{"formula": "(210) tetragonal Fe₈Ga surface", "sg": "#139", "xc": "r²SCAN", "specific surface energy [J/m²]": 2.31}
{"formula": "cubic Ni₃Ga₃Al₄", "sg": "#229", "xc": "r²SCAN", "magnetic moment [μB per atom]": 0.00}